Simulation summary

formula; symmetry; case; experiment; method; remark; result
γ-titanium aluminide; P4/mmm; (110) surface, thickness t = 4.0 Å; -; GGA-PBEsol; -; work function 3.97 eV
rhombohedral ordered ZnS0.5Se0.5; R3m; (11-20) surface, thickness t = 5.8 Å; -; GGA-PBEsol; -; electron affinity 3.71 eV
monoclinic MgAl5; C2/m; (010) surface, thickness t = 7.3 Å; -; r2SCAN meta-GGA; -; density of states within about 0.2 eV of the Fermi level 0.441 states/eV per atom
monoclinic ZrPtSe2Te2; Pm; -; -; GGA-PBE; doubtful: it includes the strain energy of another functional's geometry; energy of formation -0.70 eV/atom
hexagonal ordered KCd0.5Zn0.5Bi; P-6m2; (11-20) surface, thickness t = 9.6 Å; -; HSE06 hybrid DFT; -; calculated band gap 1.15 eV
trigonal ordered CrMo0.75W0.25N2; P-3m1; -; -; GGA-PBEsol; doubtful; "density 9.254 g/cm³; mean distance to the nearest neighbour 2.052 Å; lattice constant a 5.533 Å; lattice constant c 5.358 Å; mean distance from Mo to its 6 nearest neighbours 2.151 Å; mean distance from W to its 6 nearest neighbours 2.144 Å"
B2 RuTi; Pm-3m; (110) surface, thickness t = 10.9 Å; -; GGA-PBE; -; "mean distance to the nearest neighbour 2.614 Å; distance between the film's outermost nuclei 8.717 Å; shortest distance between two atoms 2.536 Å"
hcp copper; -; (0001) surface, thickness t = 12.3 Å; Cu (Fm-3m): mean surface energy 1.65 J/m² (solid-vapor); EAM (force field); -; surface energy 1.51 J/m2
trigonal MgGeN2 (magnesium germanium nitride); P3m1; -; -; GGA-PBEsol; -; "shear modulus (Hill average) 70.87 GPa; Young's modulus (Hill average) 182.0 GPa; elastic constant C11 253.9 GPa; elastic constant C12 99.97 GPa; elastic constant C13 69.88 GPa; elastic constant C33 275.0 GPa"
monoclinic ordered Sn0.75Si0.25O2; P2; -; -; rigid-ion Morse (force field); -; "shear modulus (Hill average) 99.26 GPa; Young's modulus (Hill average) 258.1 GPa; highest zone-centre vibration of the computed cell 874.8 cm⁻¹; Poisson's ratio (Hill average) 0.300; longitudinal speed of sound in a polycrystal 7.321 km/s; transverse speed of sound in a polycrystal 3.913 km/s"
rhombohedral KTiPBr; R3m; -; -; PET-OMat-S (machine-learned potential); -; energy of formation -0.93 eV/atom
BiSbTe3; -; Te-site Cl (Cl_Te) (next to 2 Bi and 1 Sb) in a sheet, site fraction 1/12; -; PET-OMat-S (machine-learned potential); -; substitution energy -0.78 eV
cubic Ba2ZrSnO6; Fm-3m; neutral vacant Zr site (Va_Zr), 40-atom cell, μi = μi(pure element); -; GGA-PBEsol; -; defect formation energy 16.70 eV
rhombohedral ordered Mg0.2Zn0.8S; R3m; (11-20) surface, thickness t = 3.8 Å; -; DFT-LDA; -; ionization energy 6.22 eV
cubic ordered LiMg0.75Hg0.25; Im-3m; -; -; MACE-MPA-0 (machine-learned potential); -; "shear modulus (Hill average) 14.71 GPa; Young's modulus (Hill average) 36.65 GPa; highest zone-centre vibration of the computed cell 343.6 cm⁻¹; energy of mixing from LiHg and LiMg in the Pm-3m structure -8.779 meV/atom; Poisson's ratio (Hill average) 0.246"
anti-NiAs-type niobium nitride; -; neutral vacant Nb site (Va_Nb), 36-atom supercell, N-rich conditions; -; DFT-LDA; doubtful: it includes the strain energy of another functional's geometry; defect formation energy -0.58 eV